Simulation summary

Formula; Symmetry; System; Method; Remark; Result
InGaZnO4 (amorphous, low density, 4.75 g/cm³); -; "O atom (bonded to 3 Ga; 3.35 Å from the defect) at an O vacancy (charge +2; the missing O was bonded to 1 In, 1 Ga and 1 Zn; nearest metals In at 2.3 Å, Zn at 2.4 Å, Ga at 2.7 Å, Zn at 2.9 Å and Zn at 3.5 Å)"; r²SCAN; "such values missed their lab check; a learned potential made the glass; includes a lasting rearrangement of the glass"; "¹⁷O NMR quadrupolar coupling parameter C_Q 2.85 MHz; η (EFG) 0.30"
gaseous c-C4F7⁻; -; singlet, anion of: heptafluorocyclobutyl radical; ωB97X-D3(BJ); -; "shortest distance between bonded carbon and fluorine atoms 1.367 angstrom; largest bond distance r(C–F) 1.411 angstrom; shortest C–C bond length 1.417 angstrom; length of the longest carbon–carbon bond 1.535 angstrom"
gas-phase reaction Hf(nPr)Cl3 → HfHCl3 + propene; -; -; ωB97M-V//PBE0-D3(BJ); "not checked against measurements; the saddle lies below the separated products"; "one-step enthalpy of the transition state relative to the reactants at 298 K 113.2 kJ/mol; activation Gibbs energy ΔG‡ at 298 K and 1 bar for a single step 117 kJ/mol; activation Gibbs energy ΔG‡ at 500 K and 1 bar for a single step 118 kJ/mol; activation Gibbs energy ΔG‡ at 700 K and 1 bar for a single step 119 kJ/mol"
Si44N62H26 model of a-SiN:H with 20% hydrogen content; -; reaction Si-H + HBr → Si-Br + H2 of one molecule with one Si-H bond, one representative 1.48 Å bond, attacked Si coordinated by 2 H and 2 N, leaving H by 1 Si; transition-state theory on r2SCAN+rVV10; "not checked against measurements; the glass is a bond-switching model; other bonds change too; no tunnelling or back reaction"; lg A at 900 °C (prefactor A in s⁻¹, incl. ZPVE contribution) 13.1
CH2CHC* → CHCHC* + H* on Mo(321); -; -; harmonic transition-state theory on r2SCAN+rVV10//rev-vdW-DF2; the same calculation in rev-vdW-DF2 missed its lab check on barriers; "log10 of the rate constant of the forward reaction in s⁻¹ at 200 °C 7.9; log10 of the rate constant of the forward reaction in s⁻¹ at 300 °C 8.8; log10 of the rate constant of the forward reaction in s⁻¹ at 400 °C 9.5; 300 °C reverse rate constant per site at unit coverages, log10(k/s⁻¹) 3.9"
Rh(211): SiHOC(CH3)(CHC(CH3)(O))* -> SiOC(CH3)(CHC(CH3)(O))* + H*; -; -; harmonic transition-state theory on r2SCAN+rVV10//rev-vdW-DF2; "the same calculation in rev-vdW-DF2 missed its lab check on barriers; the slab's lower magnetic state isn't used"; 300 °C reverse rate constant per site at unit coverages, log10(k/s⁻¹) 4.2
diamond cubic silicon; -; interstitial Zr atom, charge +2, spin 1, about C3v symmetry, nucleus: Si with 4 Si at 2.35 Å, 6.12 Å from the atom with the most spin, mean of 6 alike; PBEsol on HSE06 geometries; the isotropic part lacks core polarization; "²⁹Si Fermi contact term -3.61 MHz; anisotropic ²⁹Si hyperfine constant b (A∥ = a + 2b) -0.48 MHz"
aqueous-phase [Hf(SO4)(OH)2(H2O)3]; -; "octahedral, singlet, ligand bound by 1 sulfuryl O; ligand, in any protonation state: sulfate"; ωB97M-V/SMD//B3LYP-D4 with 12 explicit outer waters; -; total intrinsic atomic orbital (IAO) charge on the outer waters 0.17 e
ZrSi2; Cmcm; Co on Si's site, the 4c Si site whose nearest neighbor is Si at 2.60 Å; r²SCAN; "not checked against measurements; it's magnetic in only some functionals"; "defect formation energy relative to the lowest-energy Co site at the Zr-rich limit where a native defect becomes spontaneous 0.05 eV; defect formation energy relative to the lowest-energy Co site at the Si-rich limit where a native defect becomes spontaneous 1.87 eV; defect formation energy relative to the lowest-energy Co site, with chemical potentials halfway between their extremes 0.05 eV"
an isolated pair of neutral Ar and Mn atoms; -; lowest electronic state found, relative to the separate atoms; scalar-relativistic CCSD(T); not checked against measurements; "pair potential V(r) at r = 3.25 Å 0.115 eV; pair potential V(r) at r = 3.5 Å 0.056 eV"
Al–acac cleavage in Al(N(CH3)2)2(acac)* yielding Al(N(CH3)2)2* + acac* on the Al/Ni-terminated NiAl(110) slab; -; acac: acetylacetonate; optB88-vdW//rev-vdW-DF2; "the same calculation in rev-vdW-DF2 missed its lab check; the saddle has no imaginary mode on a rigid slab; the barrier may be too low, as DFT didn't follow the whole path; the saddle is mainly another motion than the bond's breaking"; "intrinsic activation energy of the surface step, from the adsorbed reactant 1.20 eV; apparent activation barrier, referenced to the gas-phase reactant -1.02 eV"
amorphous In-Ga-Zn-O (In:Ga:Zn = 1:2:1); -; "O atom (bonded to 1 In and 2 Ga; 3.81 Å from the defect) at interstitial H (charge +1; as a hydroxyl; nearest metals Zn at 2.5 Å, Zn at 2.5 Å, Zn at 2.5 Å, Ga at 3.2 Å and Ga at 3.2 Å)"; r²SCAN; "not checked against measurements; a learned potential made the glass; without the cell's charged background, about 0.2 eV higher per unit of positive charge; with the core hole its sign may differ"; "O 1s BE shift (initial state only) vs. mean O BE of the defect-free film 0.00 eV; initial-state O 1s core-level binding energy shift relative to the same atom in the defect-free structure -0.08 eV"